PBE gives PtNi<sub>3</sub>Al<sub>4</sub> (space group #12) a mean density of states in a window of roughly ±0.4 eV centred on E<sub>F</sub> of 0.398 states/eV per atom.
r2SCAN predicts that Co2NiRuSi8 (space group Pmm2) has a mean density of states in a window of roughly ±0.4 eV centred on E<sub>F</sub> of 0.319 states/eV per atom.
PBE predicts that a neutral vacancy on the Sn sublattice (next to 3 Ag and 8 Pd) in AgPd<sub>6</sub>AuSn<sub>4</sub> (space group #164) (36-atom simulation cell) has a mean density of states in a window of roughly ±0.4 eV centred on E<sub>F</sub> of 0.427 states/eV per atom.
optB88-vdW gives substitutional Cd on the Cu site (next to 3 Al and 9 Cu) in Co<sub>4</sub>Cu<sub>3</sub>Al<sub>7</sub> (space group #156) (Cd doping level: 16.7%) a mean density of states in a window of roughly ±0.4 eV centred on E<sub>F</sub> of 0.670 states/eV per atom, a spin polarisation near the Fermi level of -28.95 %, a total spin moment per cell of 5.777 μB and a largest local spin magnetic moment μ<sub>spin</sub> of 1.029 μB.
PBEsol gives rock-salt InSb (remark: doubtful) a mean density of states in a window of roughly ±0.4 eV centred on E<sub>F</sub> of 0.575 states/eV per atom.
LDA predicts that substitutional Bi on the Sn site in Si<sub>2</sub>GeSn (space group #160) (site fraction 1/7) has a mean density of states in a window of roughly ±0.4 eV centred on E<sub>F</sub> of 0.189 states/eV per atom.
PBE predicts that HfVO<sub>4</sub> (space group #26) has a mean density of states in a window of roughly ±0.4 eV centred on E<sub>F</sub> of 0.215 states/eV per atom, a spin polarisation near the Fermi level of 84.75 % and a largest local spin magnetic moment μ<sub>spin</sub> of 1.024 μB.
PBEsol predicts that MnFeNi (space group #156) has a mean density of states in a window of roughly ±0.4 eV centred on E<sub>F</sub> of 1.399 states/eV per atom.
AM05 gives Ag substituting for Co in fluorite-type CoSi2 (space group Fm-3m) (1 in 8) a mean density of states in a window of roughly ±0.4 eV centred on E<sub>F</sub> of 0.297 states/eV per atom.
PBE predicts that neutral Ni on the Al site (site 2 of 2) in Ni<sub>3</sub>Al<sub>4</sub> (space group #2) (35-atom simulation cell) has a mean density of states in a window of roughly ±0.4 eV centred on E<sub>F</sub> of 0.558 states/eV per atom.
PBEsol gives substitutional In on the Al site in HfTaAlC (space group #164) (site fraction 1/8) a mean density of states in a window of roughly ±0.4 eV centred on E<sub>F</sub> of 0.327 states/eV per atom.
r2SCAN+SOC gives substitutional Ta on the Ti site in FeB-type TiSi (space group #62) (Ta doping level: 6.25%) (remark: doubtful: the average over energy may be far from the value at the Fermi level itself, and can even change the other way) a mean density of states in a window of roughly ±0.4 eV centred on E<sub>F</sub> of 0.376 states/eV per atom.
PBE predicts that SiSn (space group #166) has a mean density of states in a window of roughly ±0.4 eV centred on E<sub>F</sub> of 0.238 states/eV per atom.
r2SCAN predicts that α-Ta2C (space group P-3m1) has a mean density of states in a window of roughly ±0.4 eV centred on E<sub>F</sub> of 0.222 states/eV per atom.
RPBE predicts that substitutional C on the N site (site 2 of 3) in Hf<sub>5</sub>TiN<sub>6</sub> (space group #164) (C doping level: 16.7%) has a mean density of states in a window of roughly ±0.4 eV centred on E<sub>F</sub> of 0.311 states/eV per atom.
LDA gives substitutional Mn on the Cr site (site 3 of 3) in Ti<sub>3</sub>Cr<sub>3</sub>C<sub>2</sub>N<sub>4</sub> (space group #156) (Mn doping level: 11.1%) (remark: doubtful) a mean density of states in a window of roughly ±0.4 eV centred on E<sub>F</sub> of 0.658 states/eV per atom, a spin polarisation near the Fermi level of 13.16 %, a total spin moment per cell of 7.272 μB and a largest local spin magnetic moment μ<sub>spin</sub> of 1.775 μB.
SCAN gives substitutional Co on the Ru site in LaRu<sub>4</sub>P<sub>12</sub> (space group #204) (site fraction 1/8) a mean density of states in a window of roughly ±0.4 eV centred on E<sub>F</sub> of 0.168 states/eV per atom.
PBEsol predicts that CuAl2-type Zr<sub>2</sub>Fe has a mean density of states in a window of roughly ±0.4 eV centred on E<sub>F</sub> of 1.097 states/eV per atom.
PBEsol gives Ti2TaPd3Ge3 (space group Amm2) a mean density of states in a window of roughly ±0.4 eV centred on E<sub>F</sub> of 0.579 states/eV per atom.
rev-vdW-DF2 predicts that substitutional Pd on the Rh site in Li<sub>2</sub>RhPtGa<sub>4</sub> (space group #166) (+2% biaxial strain in the (0001) plane (cubic {111}), 14.3% Pd substitution) has a mean density of states in a window of roughly ±0.4 eV centred on E<sub>F</sub> of 0.326 states/eV per atom.
r2SCAN+SOC predicts that Hf<sub>3</sub>Ti<sub>3</sub>C<sub>2</sub>N<sub>4</sub> (space group #8) has a mean density of states in a window of roughly ±0.4 eV centred on E<sub>F</sub> of 0.295 states/eV per atom.
PBEsol predicts that C substituting for N (next to 4 Ga) in Ga2AlN2As (space group P3m1) (1 in 8) has a mean density of states in a window of roughly ±0.4 eV centred on E<sub>F</sub> of 0.108 states/eV per atom.
rSCAN predicts that a neutral Pb interstitial in PbCdSnTe3 (space group P3m1) (24-atom cell) has a mean density of states in a window of roughly ±0.4 eV centred on E<sub>F</sub> of 0.247 states/eV per atom.
PBE predicts that a neutral vacancy on the Ir sublattice in rutile-type IrO<sub>2</sub> (24-atom simulation cell) has a mean density of states in a window of roughly ±0.4 eV centred on E<sub>F</sub> of 0.543 states/eV per atom.
LDA predicts that substitutional Ta on the vanadium site (next to 4 Si and 10 V) in V<sub>3</sub>Si (space group #131) (16.7% Ta-doped, under +1.5% (001) epitaxial strain) (remark: doubtful) has a mean density of states in a window of roughly ±0.4 eV centred on E<sub>F</sub> of 1.096 states/eV per atom.
PBEsol gives substitutional As on the Se site in PtSe (space group #131) (site fraction 1/16) a mean density of states in a window of roughly ±0.4 eV centred on E<sub>F</sub> of 0.421 states/eV per atom.
PBEsol gives substitutional Nb on the Zr site in a sheet of ZrTiTe<sub>4</sub> (Nb doping level: 16.7%) a mean density of states in a window of roughly ±0.4 eV centred on E<sub>F</sub> of 0.487 states/eV per atom.
PBEsol predicts that substitutional Al on the Ni site in NiFe (space group #166) (site fraction 1/16) has a mean density of states in a window of roughly ±0.4 eV centred on E<sub>F</sub> of 1.089 states/eV per atom, a spin polarisation near the Fermi level of -36.49 %, a total spin moment per cell of 47.65 μB and a largest local spin magnetic moment μ<sub>spin</sub> of 2.410 μB.
r2SCAN+SOC predicts that B2 ScAl has a mean density of states in a window of roughly ±0.4 eV centred on E<sub>F</sub> of 0.449 states/eV per atom.
TPSS gives Mg substituting for Ti in ScTiN2 (space group Pmmn) (1 in 8) a mean density of states in a window of roughly ±0.4 eV centred on E<sub>F</sub> of 0.254 states/eV per atom.
PBEsol gives PbSnPCl (space group #160) a mean density of states in a window of roughly ±0.4 eV centred on E<sub>F</sub> of 0.099 states/eV per atom.
PBE predicts that substitutional O on the N site in Ta<sub>3</sub>CN<sub>2</sub> (space group #155) (site fraction 1/8) (remark: doubtful) has a mean density of states in a window of roughly ±0.4 eV centred on E<sub>F</sub> of 0.361 states/eV per atom.